RPBE-D3//r2SCAN+rVV10 run on (3-aminopropyl)triethoxysilane adsorbed on bare α-MoO3(010), non-dissociative adsorption, θ = 0.77 nm⁻² (remark: not checked against measurements) finished: adsorption energy (negative if bound) = -0.70 eV
DD-RSH-CAM run on alpha-aluminum fluoride, interstitial N atom (Nᵢ) (remark: a lower state may be missing; the guest may have taken a host atom's site; a further charge may be stable; the carriers may be the host's own; a charge may not be stable; this method missed its lab check) finished: highest stable charge = 3 e
r2SCAN+rVV10//rev-vdW-DF2 run on *CH₂CHC + *O → *CHCHC + *OH on Ir(111) (remark: not checked against measurements) finished: reaction energy (each species adsorbed separately) = 0.29 eV
RPBE + dilute-defect thermodynamics run on zirconium disilicide in Cmcm, orthorhombic, antisite–interstitial pair (Zr_Si + Si_i), energetically most favorable configuration among those sampled (remark: not checked against measurements) finished: effective (Arrhenius) formation energy at 300 °C (stoichiometric crystal) = 5.98 eV, effective (Arrhenius) formation energy at 300 °C (0.2 at.% excess Si) = 7.01 eV, effective (Arrhenius) formation energy at 300 °C (0.2 at.% excess Zr) = 3.95 eV
RPBE run on Σ57 (871)[-111] symmetric tilt grain boundary in fcc Rh (remark: the same calculation in r2SCAN missed its lab check; a lower structure may exist; may depend on the cell's size) finished: grain boundary energy = 1.156 J/m²
optB88-vdW//r2SCAN+rVV10 run on amorphous SiO₂ with 4.1 OH per 100 Å² of surface, reaction OH* + OctPO3H2 → C8H18O3P* + H2O (OctPO3H2 = octylphosphonic acid), lateral cell area: 2.90 nm² (remark: not checked against measurements; one patch of a glass that a learned potential made; the slab has a lower form) finished: reaction energy (from the separated reactants to the adsorbed products) = -1.55 eV, reaction energy (from the separated reactants to the separated products) = -1.35 eV, desorption energy of the gaseous product = 0.20 eV
PBEsol on r2SCAN geometries run on substitutional Al on the Ti site in amorphous Ru₅₀Ti₅₀, average over sites (remark: not checked against measurements; a learned potential made the glass; only 1 site gave a value) finished: substitution energy (against bulk Al and bulk Ti) = -0.24 eV
rev-vdW-DF2 run on reaction SiH2Cl2* → SiH2Cl* + Cl* on Ni/Si-terminated NiSi(111) precovered with 1.9 acac per nm², 1.54 nm² cell, acac: acetylacetonate finished: Cl-Si distance in the transition state (breaking bond) = 2.37 Å, magnitude of the transition state's imaginary frequency (rigid slab) = 49 cm-1, net Bader charge on the adsorbate in the transition state = -0.39 e, zero-point correction to the forward barrier = -0.01 eV
CCSD(T)//ωB97X-D3(BJ) run on SnH⁺ formation from gas-phase SnHI (e⁻ + SnHI → SnH⁺ + I + 2e⁻) (remark: not checked against measurements) finished: thermochemical threshold energy at 0 K = 9.93 eV
rev-vdW-DF2 run on vacancy of W in free-standing monolayer WSe2 (2H) under 2% biaxial compression (remark: such values missed their lab check) finished: transition level above valence band (-1/-2) = 1.79 eV, transition level below conduction band (-1/-2) = -0.25 eV, transition level relative to the vacuum level (-1/-2) = -3.44 eV
r²SCAN run on hafnium nitride in Fm3̄m, cubic, mode I cleavage on (110), cleavage across an interplanar gap of 1.60 Å, exposing Hf and N atoms on each side (remark: r2SCAN probably overstates the clean faces' magnetism) finished: traction (at a rigid opening of 1.05 Å) = 32.3 GPa, traction (at a rigid opening of 1.4 Å) = 19.6 GPa, traction (at a rigid opening of 1.9 Å) = 8.70 GPa, traction (at a rigid opening of 2.6 Å) = 3.94 GPa, traction (at a rigid opening of 3.6 Å) = 1.39 GPa
harmonic transition-state theory on rev-vdW-DF2 run on reaction CoCl₂* + SiCl₃* → CoCl* + SiCl₄* on the Si-terminated CoSi₂(111) surface (remark: this method missed its lab check on barriers; further bonds break past the saddle) finished: log10 of the forward rate constant in s⁻¹ (200 °C, per site at unit coverages) = 0.7, log10 of the forward rate constant in s⁻¹ (300 °C, per site at unit coverages) = 2.8, log10 of the forward rate constant in s⁻¹ (400 °C, per site at unit coverages) = 4.3, log10 of the backward rate constant in s⁻¹ (300 °C, per site at unit coverages) = 9.7
LAK on r2SCAN geometries run on amorphous In2O3, O atom (bonded to 4 In; 3.13 Å from the defect) (the lower in coupling of 2 such) at an O vacancy holding two H (charge 0; as two H on metals; the missing O was bonded to 4 In; nearest metals In at 1.8 Å, In at 2.4 Å, In at 2.5 Å, In at 3.1 Å and In at 3.7 Å) (remark: such values missed their lab check; a learned potential made the glass) finished: quadrupole coupling C_Q of ¹⁷O = -2.09 MHz
PBEsol on HSE06 geometries run on monoclinic gallium oxide, Ga vacancy (V_Ga), charge -1, spin 1, on the Ga site with 4 O at a mean 1.84 Å, about C2h symmetry, nucleus: O with 4 Ga at 1.88 to 2.10 Å, 2.74 Å from the atom with the most spin, mean of 4 alike finished: isotropic ¹⁷O hyperfine coupling a = -1.07 MHz, axial ¹⁷O hyperfine coupling b (A∥ = a + 2b) = -3.63 MHz, quadrupole coupling eQVzz/h of ¹⁷O = -2.14 MHz, net spin on the atom (in its Voronoi cell) = 0.042 electrons
PBEsol on r2SCAN geometries run on TiN(001)–monoclinic HfO₂(010)–TiN(001) sandwich structure, interstitial H (1.7 Å into the monoclinic HfO2(010) from the electrode's outer plane; nearest its centre are H at 0.0 Å, Ti at 1.8 Å and Hf at 2.1 Å) in a stack (remark: atoms' shifts narrowly missed their lab check; one small model of the interface; the stack has a lower, rebuilt form; includes a wider rearrangement of the stack; atoms move off their sites) finished: initial-state Ti 2p binding-energy shift caused by the defect (one atom 1.8 Å from the defect's centre) = -0.28 eV, initial-state Hf 4f binding-energy shift caused by the defect (one atom 2.1 Å from the defect's centre, the lower in value of 2 sorts there) = 0.47 eV, initial-state Hf 4f binding-energy shift caused by the defect (one atom 2.1 Å from the defect's centre, the higher in value of 2 sorts there) = 0.56 eV, initial-state O 1s binding-energy shift caused by the defect (one atom 2.1 Å from the defect's centre) = -0.73 eV, initial-state Hf 4f binding-energy shift caused by the defect (one atom 2.4 Å from the defect's centre) = -0.07 eV, initial-state N 1s binding-energy shift caused by the defect (one atom 2.5 Å from the defect's centre) = -0.11 eV
PBE0-D3(BJ)//ωB97X-D3(BJ) run on gas-phase dissociative ionization e⁻ + NMe2Pr → (CH3)2NCHCH2CH3⁺ + H + 2 e⁻, parent molecule: N,N-dimethylpropylamine finished: thermochemical threshold energy at 0 K = 8.81 eV